Computed values

Ru(dmbd)(CO)3 adsorbed on Ru(0001) precovered with 10.1 H per nm², 1.59 nm² cell, dmbd: 2,3-dimethylbutadiene by optB88-vdW//rev-vdW-DF2 (remark: the same calculation in rev-vdW-DF2 missed its lab check on clean surfaces; a ligand is bound by another atom than usual; an adsorbed state may be short-lived; the search may have missed a lower arrangement of the layer) → ΔΔE_ads vs. clean surface (positive = weaker binding) 0.59 eV
Mo(CO)2 on the (110) surface of molybdenum precovered with 11.4 oxygen atoms per nm², slab area 1.75 × 10⁻¹⁴ cm² per cell by RPBE//rev-vdW-DF2 (remark: the same calculation in rev-vdW-DF2 missed its lab check on clean surfaces; the layer has a lower arrangement that the search missed; the clean surface's cell may differ in width) → ΔΔE_ads vs. clean surface (positive = weaker binding) 2.03 eV